Ba4Ag4Ge2Te9 (space group Pbam)
functional: HSE06
theoretical band-gap energy: 0.80 eV

LiRhGa2 (space group Fm-3m, No. 225), (111) face, slab: large
functional: BEEF-vdW, on RPBE's structures
energy of adsorption Ead of carbon at the BEEF-vdW level: 3.369 eV
E_ads of CH3 (BEEF-vdW): 0.51 eV
BEEF-vdW adsorption energy of C relative to that of CH3: 2.86 eV

Sr16Zn7PbP16 (space group P1, No. 1)
functional: HSEsol
remark: with spin-orbit coupling
energy relative to competing phases: 36 meV atom⁻¹

ThCo2Ge2 (space group I4/mmm, No. 139)
functional: r2SCAN
mean atomic volume: 16.7 Å^3/atom

Dy4Te3S4 (space group C2/m, No. 12)
functional: HSE06
remark: 4f levels left out
theoretical Eg^dir: 2.10 eV

Ti2W (space group C2/m)
functional: r2SCAN
mean atomic volume: 16.6 Å^3/atom

Ni5ZrO4(BO3)2 (space group Pnma, No. 62)
functional: r2SCAN+U
remark: or more
largest principal value of the conduction-band effective mass tensor: 50 m₀

Tm6CoBi2 (space group P-62m, No. 189), (11-20) face
functional: r2SCAN
surface energy γ: 0.97 J m-2

Cd3MnTe4 (space group Pmm2, No. 25)
functional: r2SCAN+rVV10
maximum local moment m_max: 4.36 μ_B
volume magnetization μ0M: 0.00 T
min(E_non-FM) − EFM: -29 meV per magnetic atom

YbNiAl2 (space group Cmcm, No. 63)
functional: r2SCAN
elongation of the Wulff shape: 1.02
flatness of the crystal's equilibrium form: 1.25
surface energy weighted by Wulff facet area fractions: 1.413 J m-2
formation energy of a 5-nanometer particle: -0.391 eV per atom
degree of sphericity of the equilibrium crystal habit: 0.95

ZnRh2O4 (space group Fd-3m)
functional: DD-r2SCANH with spin-orbit coupling
difference between the lowest direct and fundamental band gaps (E_dir − Eg) in DD-r2SCANH: 0.00 eV

TcCo5Ga2 (space group I4/mmm, No. 139)
functional: r2SCAN
maximum local moment m_max: 2.06 μ_B
volume magnetization μ0M: 1.02 T
absolute spin polarisation at the Fermi level: 2 %
min(E_non-FM) − EFM: 36 meV per magnetic atom

Ni3Sn (space group P63/mmc)
functional: r2SCAN
formation energy from the elements: -0.12 eV per atom
observed: formation enthalpy -93.8 kJ/mol (LT, 298 K)

Sc5Pb3 (space group P63/mcm, No. 193)
functional: r2SCAN
shear elastic modulus: 49 GPa
Young modulus: 120 GPa

Ba2PtCu (space group R3m, No. 160)
functional: r2SCAN+rVV10
mass density: 6.17 g/cm^3
energy relative to competing phases: 51 meV atom⁻¹
cohesive energy (E_coh): 4.13 eV per atom
electronic density of states at the Fermi level N(EF): 0.98 per eV per atom

Sc4TaN5 (space group P63/mmc, No. 194), (10-11) face
functional: r2SCAN+rVV10
surface energy γ: 2.70 J m-2